Calculations on L12 Ni3Sn with DFT-r2SCAN yield a theoretical density of 9.76 g/cm³, a ΔE vs. competing phases of 6 meV per atom, an atomization energy per atom of 4.43 eV per atom and a DOS at E_F of 0.53 per eV per atom. With DFT-r2SCAN, we obtain for barium hafnium rhenium nitride (Ba2HfReN5) [Imma] (remark: the magnetic order is undecided) a highest magnetic moment on any atom of 0.20 μB, a magnetization of 0.00 T, an abs((N_↑ − N_↓)/(N_↑ + N_↓)) at E_F of 0.00 % and a FM stabilisation energy against the most favourable competing order of -1 meV per magnetic atom. With DFT-r2SCAN, we obtain for manganese gallium germanide (Mn6Ga2Ge) [C2/m] (remark: the magnetic order is undecided) a highest magnetic moment on any atom of 3.85 μB, a magnetization of 0.00 T, an abs((N_↑ − N_↓)/(N_↑ + N_↓)) at E_F of 0.00 % and a FM stabilisation energy against the most favourable competing order of -96 meV per magnetic atom. Calculations on Bi4Te5 [P4/mmm] with r²SCAN+rVV10 yield a theoretical density of 7.72 g/cm³, a ΔE vs. competing phases of 252 meV per atom, an atomization energy per atom of 2.52 eV per atom and a DOS at E_F of 0.51 per eV per atom. With DFT-r2SCAN, we obtain for calcium copper sulfide (Ca4Cu3S5) [P6_3/mmc] a net magnetization of 0.00 μB per atom. Calculations on Ga2SiS5 [C222_1] with DFT-r2SCAN yield a cell volume per atom of 21.6 Å³ per atom. Calculations on MnIr3O8 [Immm] with DFT-r2SCAN yield an E_f of -1.19 eV per atom. Calculations on calcium lead telluride (Ca2PbTe3) [I4/mmm] with r²SCAN+rVV10 yield a theoretical electronic band gap of 1.55 eV. Calculations on a (001)-oriented surface of copper zinc gallium sulfide (CuZnGaS3) [P2_1] with DFT-r2SCAN yield a surface formation energy of 0.48 J/m². With DFT-r2SCAN, we obtain for a (10-1)-oriented surface of BaMoO3F2 [P-1] a surface formation energy of 0.35 J/m². Calculations on Co6O7 [C2/m] with r²SCAN+U+rVV10 yield a theoretical smallest valence-to-conduction band separation at the same k-point of 0.57 eV. With DFT-r2SCAN, we obtain for tantalum cobalt silicide (TaCoSi2) [Pnma] a theoretical density of 9.53 g/cm³, a ΔE vs. competing phases of 49 meV per atom, an atomization energy per atom of 6.01 eV per atom and a DOS at E_F of 0.50 per eV per atom. With DFT-r2SCAN, we obtain for Cu4ZnO3 [P1] a net magnetization of 0.00 μB per atom. With r²SCAN+U, we obtain for lanthanum copper technetium oxide (La2CuTcO6) [P2_1/c] a net magnetization of 0.20 μB per atom. Calculations on magnesium molybdenum nitride (Mg3MoN4) [C2] with DFT-HSE06 yield a theoretical smallest valence-to-conduction band separation at the same k-point of 2.68 eV. Calculations on YScF6 [P21/m] with DFT-r2SCAN yield a theoretical density of 4.49 g/cm³, a ΔE vs. competing phases of 22 meV per atom and an atomization energy per atom of 6.03 eV per atom. Calculations on ZnAlPO [P1] with r²SCAN+rVV10 yield a cell volume per atom of 15.3 Å³ per atom. Calculations on a (0001)-oriented surface of Ti2Sn intermetallic [P6_3/mmc] with DFT-r2SCAN yield a surface formation energy of 1.63 J/m². Calculations on Sc2Co3Ni5 intermetallic [C2/m] with DFT-r2SCAN yield a cell volume per atom of 12.7 Å³ per atom. Calculations on RbSr2AsI2 [P-3m1] with DFT-r2SCAN yield a cell volume per atom of 39.8 Å³ per atom. Calculations on lutetium yttrium rhodium boride (LuYRh8B8) [P-4m2] with DFT-r2SCAN yield a K_0 of 246 GPa. With r²SCAN+rVV10, we obtain for niobium ruthenium sulfide (NbRuS4) [Pm] a net magnetization of 0.00 μB per atom. With DFT-r2SCAN, we obtain for Cr4Si3 [P-1] an E_f of -0.18 eV per atom. With r²SCAN+U, we obtain for wurtzite manganese(II) oxide a theoretical density of 4.43 g/cm³. Measurements on MnO (Fm-3m) find a density of 5.43 g/cm³ (293 K).